First-principles data

Formula	Case	Theory	Remark	Shortest nonbonded distance from Si of the adsorbed species to O of the substrate surface [Å]	Largest Si-H bond length change upon adsorption [Å]
SiH4 on am-SiO2 with a surface OH concentration of 4.1×10¹⁴ cm⁻²	molecular adsorption, coverage 0.69 nm⁻²	r2SCAN+rVV10	one small patch, and a learned potential made the glass; the surface is metastable, as it has a lower form	3.22	0.008
adsorbed SiH4 on 4H-SiC(0001):OH with every surface Si site bearing one OH	molecular adsorption, coverage 1.02 nm⁻²	r2SCAN+rVV10	an idealized termination	3.18	0.002